crystal & symmetry & system & lab value & theory & result \\
\hline
Fe3 Mn3 Si2 & #187 & - & - & PET-OMat-S (machine-learned potential) & single-crystal elastic constant C44 49.77 GPa; VRH Poisson's ratio 0.321; isotropic aggregate V_P 5.962 km/s; S-wave velocity of the polycrystalline material 3.062 km/s; Debye temperature from elastic wave velocities 455.6 K \\
Pb3Si5C4 & P3m1 & at 8 GPa & - & SevenNet-l3i5 (machine-learned potential) & volume 16.3 Å^3/atom \\
cadmium(II) telluride & #194 & - & CdTe (F-43m): shear modulus 14.2 GPa, Young's modulus 37.3 GPa & GGA-PBEsol & DOS within ~0.2 eV of E_F 0.212 states/eV per atom; mean carrier speed at the Fermi energy 5.000 10⁵ m/s; Voigt–Reuss–Hill shear modulus 11.25 GPa; modulus of elasticity (Hill average) 31.61 GPa; single-crystal elastic constant C11 68.91 GPa; single-crystal elastic constant C12 49.11 GPa \\
Co2 Ru1 Si3 & #123 & - & - & DFT-LDA & theoretical energy band gap 0.00 eV \\